Calculated properties

Crystal  Symmetry  Case  Theory  Remark  Result
amorphous In-Zn-O with In:Zn = 2:1  -  Zn atom (bonded to 4 O; 3.14 Å from the defect) at interstitial H (charge -1; as H on metal; nearest metals Zn at 2.0 Å, In at 2.0 Å, Zn at 2.0 Å, Zn at 2.3 Å and Zn at 3.1 Å)  LAK on r²SCAN geometries  such values missed their lab check; a learned potential made the glass; it may ionize in a larger cell; usually not the lowest form at this charge; the sign means little, as η is near 1  ⁶⁷Zn quadrupolar coupling constant C_Q 10.7 MHz
vitreous ZnSnO₃  -  reaction Zn-O + H2O → Zn-OH + H-O of one molecule with one Zn-O bond, at one 2 Å bond picked for a low transition state, with the attacked Zn bonded to 4 O, and the leaving O to 2 Zn and 1 Sn at angles of 97° and 125° to the bond  r²SCAN+rVV10  this method missed its lab check on reaction energies; a learned potential made the glass; other bonds change too; the search is unsure in glasses with a metal; includes a lasting rearrangement of the glass  E(product) − E(empty glass) − E(free molecule) 0.00 eV
α-quartz SiO2(10-10) with 7.6 vicinal silanols per nm², after replacing 5.3 OH per nm² by Cl  -  removal of one surface atom as SiCl4(g), 1.31 nm² cell  HSE06//r²SCAN+rVV10  not checked against measurements; an upper bound  removal energy at the easiest site found, with any ligands taken from the surface 6.27 eV
elementary step HCOOH(ads) → HCOO(ads) + H(ads) on Mo(110) at a toluene precoverage of 1.1 nm⁻²  -  1.75 nm² cell  r²SCAN+rVV10//rev-vdW-DF2  the same calculation in rev-vdW-DF2 missed its lab check on clean surfaces' barriers; the clean surface's cell may differ in width  ETS(covered) − ETS(clean), both relative to the gas phase -0.05 eV
adsorbed CH₃C(O)₂CHCO on Rh(100)  -  -  rev-vdW-DF2  this method missed its lab check  ΔEf (vs. CH₄(g), H₂O(g), H₂(g)) 4.09 eV
clean Si(111)-(2×2) adatom–rest-atom surface  -  surface Si atom (bonded to 3 Si, and to Zr of the adsorbate; 1.1 Å below the adsorbate-free surface's top heavy atom) beside reacted ZrCl4 (split into Cl3Zr (on Si) and Cl (on Si)), coverage 0.65 per nm²  PBEsol ΔSCF on r²SCAN+rVV10 geometries  its lab check passed, but had no case like this; the real surface's full reconstruction is left out; other products may be lower  binding energy Eb of the silicon 2p3/2 level with respect to the vacuum level of the surface without adsorbates (calibrated to one measured line) 104.08 eV; binding energy offset of the silicon 2p3/2 photoemission peak from the substrate's own peak -0.15 eV
amorphous In-Zn oxide (In:Zn = 5:1)  -  O atom (neighbours In at 2.15 Å (which has 6 O), In at 2.18 Å (4 O), In at 2.20 Å (5 O), In at 2.22 Å (6 O); 3.3 Å from the defect) at an O vacancy with one H 2.5 Å away (charge 0; as H on metal; the missing O was bonded to 3 In and 1 Zn; the metals nearest to the vacant site are In at 2.0 Å, In at 2.4 Å, In at 2.5 Å, In at 2.5 Å and Zn at 3.7 Å)  LAK on r²SCAN geometries  not checked against measurements; a learned potential made the glass; it may ionize in a larger cell; this form is never the stable one in HSE06  ¹⁷O isotropic hyperfine coupling constant -43.8 MHz; principal ¹⁷O HFCC (smallest in magnitude) -35.5 MHz; oxygen-17 principal hyperfine parameter A of intermediate magnitude -35.7 MHz; largest-magnitude principal component of the oxygen-17 hyperfine interaction -60.1 MHz
4H-CSi  -  substitutional palladium on the silicon site (PdSi), 4H polytype, charge +1, spin 1/2, on the hexagonal site of Si, about C3v symmetry  DD-PBE0 on HSE06 geometries  -  total carbon spin population 0.63 electrons; total palladium spin population 0.26 electrons; total silicon spin population 0.11 electrons
C  Fd-3m  Al on C's site next to interstitial C, in its lowest form at each charge  DD-r²SCAN  the spin is unsure  (−/2−) double acceptor level above the valence band 4.17 eV; pressure coefficient of the (-1/-2) charge transition level with respect to the valence band edge 0 meV/GPa; d(EC − ET)/dp, -1/-2 level 5 meV/GPa
amorphous In-Zn-O with In:Zn = 1:5  -  O atom (bonded to 4 Zn; 3.38 Å from the defect) at interstitial H (charge -1; as a hydroxyl; nearest metals Zn at 2.2 Å, Zn at 2.3 Å, Zn at 2.4 Å, Zn at 2.4 Å and Zn at 2.5 Å)  r²SCAN  such values missed their lab check; a learned potential made the glass; metals trap two of the electrons, and in HSE06 such forms are almost never as stable as charge +1; includes a lasting rearrangement of the glass  ¹⁷O quadrupolar coupling constant C_Q -2.44 MHz; electric field gradient asymmetry parameter 0.63
reaction in which H₂O₂ keeps its own O–O bond while splitting the Hf–O bond of Hf(OSiH₃)₂(OH)–OSiH₃ (a cluster model of hafnium silicate) in water  -  3 further explicit waters, etchant at 1 mol/L, an alternative to the lowest path found, a path on which the metal first binds the new group  r²SCAN-D4/SMD//B3LYP-D4  this method missed its lab check; the metal has fewer neighbors than in many solids, so may react far more easily than its film; the metal may hold too few waters; ωB97M-V's barriers on metals are below measured ones; forms with a further bridge, which can be much lower, were left out  maximum Gibbs energy rise from the reactants or any minimum to a later transition state at 25 °C 58.2 kJ mol⁻¹
hexacoordinate site on the (01-12) face of GaF₃  -  reaction Ga(C2H5)* + 2 F* → Ga vacancy + GaF2(C2H5)(g) at a top Ga atom (originally bonded to 6 F), 2.01 nm² cell  ωB97M-V//r²SCAN+rVV10  not checked against measurements; a state may be metastable  energy cost of releasing the etch product from the surface into the gas phase 4.22 eV
polar o-phase (Pca21) HfO₂ (111) film with 10 layers of metal ions and vacuum on both sides  -  polar axis c, with 1 × (OH⁻ added on the positive face and H⁺ added on the negative face) per 45 Å² cell  one-shot HSE06 on r²SCAN+rVV10 orbitals and geometries  not checked against measurements; sensitive to the arrangement of H; the k-mesh can miss a band edge  electron affinity E_vac − EC (bulk EC, surface with positive bound polarization charge) 1.72 eV; Eea relative to the bulk conduction-band edge (negatively polarised face) 0.87 eV
free-standing Hf₀.₅Zr₀.₅O₂ slab (parent phase: tetragonal P42/nmc, orientation: (101), cation layers: 6)  -  indexed on a 3.6 × 3.6 × 5.2 Å cell, Hf and Zr in alternate planes, with 2 H2O taken up on each face, doped with 2 Y for Hf and 1 O vacancy per 45 Å² cell, dopants in the outermost cation layer at the face with the higher vacuum level before doping  r²SCAN+rVV10  not checked against measurements; sensitive to the arrangement of H; the k-mesh can miss a band edge  ionization energy of the face with the higher pre-doping vacuum level 5.57 eV; vacuum level minus VBM at the face whose vacuum level was lower before doping 6.90 eV; EA at the face with the higher vacuum level prior to doping 0.93 eV; χ at the face whose vacuum level was lower before doping 2.26 eV; computed E_gap (counting any surface states) 4.64 eV
the reaction Ru(EtCp)(dmpd)* → Ru(CH3C(CH2)CHC(CH2)CH2)(EtCp)* + H* on Ru(10-15) precovered with 5.9 NH per nm²  -  1.69 nm² cell, dmpd: 2,4-dimethylpentadienyl  harmonic transition-state theory on RPBE//rev-vdW-DF2  the layer rearranges into a higher form than its reference, and a lower one may exist; the barrier may be far too high, as the path may not begin at the reactant's lowest pose; the search may have missed a lower arrangement of the layer; may be too fast, as any rise to the separated fragments isn't counted; the reactant is unbound in this method, so this means little  log10 k_fwd (s⁻¹) at 200 °C -7.1; log10 k_fwd (s⁻¹) at 300 °C -3.7; log10 k_fwd (s⁻¹) at 400 °C -1.2
amorphous In-Zn-O with In:Zn = 1:3  -  O atom (neighbours Zn at 1.94 Å (which has 4 O), Zn at 1.96 Å (4 O), Zn at 2.01 Å (4 O), Zn at 2.01 Å (3 O); 2.4 Å from the defect) at an O vacancy (charge 0; the missing O was bonded to 2 In and 1 Zn; nearest metals Zn at 1.2 Å, In at 1.9 Å, In at 2.1 Å, Zn at 3.2 Å and Zn at 3.4 Å), 1 eV broadening, energy scale calibrated to ZnO's measured peak  LAK with a full core hole on r²SCAN geometries  not checked against measurements; a learned potential made the glass  oxygen K-edge photoabsorption cross section at peak 1 of 4 1.17 Mb; O K-edge XAS peak cross-section (peak 2 of 4) 0.67 Mb; photoabsorption cross-section σ at the 3rd of 4 O K-edge peaks 0.53 Mb; σ_abs at the 4th of 4 O K-edge maxima 0.45 Mb
vapor-phase conversion of NiCl₂ into NiH(CH₃O)Cl₂ via CH₃OH oxidative addition  -  -  PW6B95-D3(BJ)//ωB97X-D3(BJ)  the same calculation in ωB97M-V missed its lab check on transition metals' reaction enthalpies; a species has a lower, rearranged form; a species is a high-lying triplet, not what would really form  enthalpy of reaction at 298 K 218.7 kJ mol⁻¹
amorphous InGaZnO4 (cooled at 270 K/ps)  -  O atom (neighbours Ga at 1.86 Å (which has 4 O), Zn at 2.01 Å (4 O), Zn at 2.06 Å (4 O), In at 2.43 Å (4 O); 5.17 Å from the defect) at an O vacancy holding one H (charge 0; as H on metal; the missing O was bonded to 2 In and 2 Zn; nearest metals Zn at 1.7 Å, Zn at 1.8 Å, Ga at 2.7 Å, In at 2.7 Å and Ga at 3.3 Å)  LAK on r²SCAN geometries  a learned potential made the glass; it may ionize in a larger cell; this form is never the stable one in HSE06  atomic s spin population ρs in the PAW sphere 0.010 electrons; p-projected spin density integrated over the atomic PAW sphere 0.061 electrons
gaseous SiCl2(NiPr2)  -  name: dichloro(diisopropylamido)silicon  G0W0@ωB97X-D3(BJ)//ωB97X-D3(BJ)  not checked against measurements  ionisation energy of occupied level 25, counted from the highest, degenerate levels grouped 23.7 eV; ionisation energy of occupied level 26, counted from the highest, degenerate levels grouped 24.9 eV; ionisation energy of occupied level 27, counted from the highest, degenerate levels grouped 25.1 eV; ionisation energy of occupied level 28, counted from the highest, degenerate levels grouped 25.4 eV; ionisation energy of occupied level 29, counted from the highest, degenerate levels grouped 28.2 eV
freestanding rutile-type TiO₂ (P42/mnm) nanosheet with (001) faces and a thickness of 10 cation layers  -  2×2 cell, with 4 HF taken up on each face per 84 Å² cell  one-shot HSE06 on r²SCAN+rVV10 orbitals and geometries  this method missed its lab check; sensitive to the arrangement of H; the k-mesh can miss a band edge  ionization energy from the bulk VBM averaged over both surfaces 8.20 eV
GaN(10-10) surface with every topmost Ga capped by one NH₂ and every topmost N by one H  -  surface Ga atom (bonded to 3 N, and to S of the adsorbate; 1.8 Å below the adsorbate-free surface's top heavy atom) beside the adsorbed product of the step NH2* + H2S → SH* + NH3, coverage 1.01 per nm²  r²SCAN ΔSCF on r²SCAN+rVV10 geometries  its lab check passed, but had no case like this; its calibration, in a metal, may not carry over; the product may have lower forms  binding energy Eb of the gallium 2p3/2 level with respect to the vacuum level of the surface without adsorbates (calibrated to one measured line) 1121.31 eV
amorphous Ga-Zn-O with Ga:Zn = 1:2  -  O atom (bonded to 4 Zn; 2.83 Å from the defect) at an O vacancy holding one H (charge -1; as H on metal; the missing O was bonded to 4 Zn; nearest metals Zn at 1.8 Å, Zn at 1.8 Å, Zn at 2.0 Å, Zn at 2.2 Å and Ga at 3.1 Å)  LAK on r²SCAN geometries  such values missed their lab check; a learned potential made the glass; it may ionize in a larger cell; metals trap two of the electrons, and in HSE06 such forms are almost never as stable as charge +1  ¹⁷O quadrupolar coupling constant C_Q 2.54 MHz
single C atom inserted into amorphous Ta₄N₅  -  in one cell, at the most stable site, with nearby atoms Ta 2.09, Ta 2.16, Ta 2.16, Ta 2.19, Ta 2.19, Ta 2.23 Å away  r²SCAN  a most stable site has a host atom moved to another place, and a lower one may have been missed; a learned potential made the glass  C vibrational frequency (frozen host, lowest of three modes) 668 1/cm; intermediate of the three vibrational eigenfrequencies of the C atom in a static host 729 1/cm; frequency of the highest of three localized C vibrations with the host held fixed 749 1/cm
TiN  Fm-3m  Sb on N's site, rich limits set by the pure elements or spontaneous vacancies, ignoring other compounds  RPBE on r²SCAN geometries  not checked against measurements  Sb impurity formation energy in the Ti-rich limit, referenced to bulk Sb 7.94 eV; Sb impurity formation energy in the N-rich limit, referenced to bulk Sb 9.70 eV
cubic BAs  F-43m  S on As's site, neutral, 1 unpaired electron, 1e20 defects/cm³  r²SCAN + T-matrix and Boltzmann transport  this method missed its lab check; leaves out scattering by the defect's spin or reorientation  loss of lattice thermal conductivity (LTC) at room temperature 88 %; additional thermal resistivity at room temperature 5.2 m K/kW
ordered Hf₀.₅Zr₀.₅O₂  #2  gold interstitial (Auᵢ), an ordered alloy  DD-RSH-CAM  a lower state may be missing; spin-orbit coupling matters here, and is left out; the carriers may be the host's own; less sure for a partly filled d or f shell; this method missed its lab check  (3+/+) transition level above the valence band 2.82 eV; (3+/+) transition level below the conduction band 3.71 eV; (+/−) transition level above the valence band 4.58 eV; (+/−) transition level below the conduction band 1.95 eV
amorphous indium gallium zinc oxide with an atomic ratio of In:Ga:Zn = 1:4:1  -  O atom (bonded to 2 Ga and 1 Zn; 2.96 Å from the defect) at an O vacancy (charge 0; the missing O was bonded to 2 Ga and 1 Zn; nearest metals Ga at 1.5 Å, Ga at 1.6 Å, Zn at 2.2 Å, Zn at 3.6 Å and Zn at 3.6 Å)  r²SCAN  such values missed their lab check; a learned potential made the glass  ¹⁷O quadrupolar coupling constant C_Q 6.25 MHz; electric field gradient asymmetry parameter 0.69
2H-Se₂W  #194  substitutional oxygen on the selenium site adjacent to substitutional chlorine on the selenium site (OSe–ClSe), 2H polytype, at the measured lattice, charge 0, Cs symmetry, local vibrational mode: the 2nd highest of 4  r²SCAN  -  vibrational frequency in the harmonic approximation 505 1/cm; harmonic mode frequency ω (72-site supercell, Brillouin zone sampled at one point) 503 1/cm; ω_harm (¹⁶O→¹⁸O at defect O) 478 1/cm
hydroxylated (0001) surface of hexagonal La₂O₃ with 10.0 OH groups per nm²  -  Al atom (in CH3Al; bonded to C, and to 3 O of the surface) of the adsorbed product of the step O-H* + O-AlMe2* → (O)2AlMe* + CH4 (earlier: AlMe3 monomer binds at O-H and loses Me as CH4), coverage 0.83 per nm²  r²SCAN ΔSCF on r²SCAN+rVV10 geometries  not checked against measurements; one of several forms of this termination; the surface is metastable, as it has a lower form; the product may have lower forms  initial-state Al 2p3/2 binding energy shift vs. Al bonded to 3 C in gas-phase AlMe3 -1.82 eV
amorphous As2Se3  -  reaction Se-Se + HF → Se-F + H-Se of one molecule with one Se-Se bond, at one 2.35 Å bond picked for a low transition state, for a low product and as typical, with the attacked Se bonded to 1 Se and 1 As, and the leaving Se to 1 Se and 1 As at an angle of 101° to the bond  transition-state theory on r²SCAN+rVV10  not checked against measurements; a learned potential made the glass; other bonds change too; the highest of 2 saddles; the attacked bond doesn't fully break; no tunnelling or back reaction  log10(A/s⁻¹) at 900 °C (ZPE term included in A) 12.6
reaction of [VO(H₂O)₅]²⁺ with NO₃⁻ in water to give [VO(NO₃)(H₂O)₄]⁺ and H₂O  -  ligand, in any protonation state: nitrate  ωB97M-V/SMD//B3LYP-D4 with no outer waters  this method missed its lab check; the method's mean absolute error on like measurements is 9.3 log units  base-10 logarithm of the binding constant K at 25 °C 2.9; ΔrG⦵(25 °C) -16.6 kJ mol⁻¹
gaseous La(NEtMe)2(OH)  -  name: bis(ethylmethylamido)(hydroxo)lanthanum  binary-encounter-Bethe (BEB) theory on G0W0 levels//ωB97X-D3(BJ)  not checked against measurements  σ_ion (total, electron impact, 50 eV) 31.1 Å²; σ_ion (total, electron impact, 70 eV) 32.7 Å²; σ_ion (total, electron impact, 100 eV) 31.6 Å²; σ_ion (total, electron impact, 200 eV) 24.9 Å²; σ_ion (total, electron impact, 500 eV) 14.5 Å²; σ_ion (total, electron impact, 1000 eV) 8.78 Å²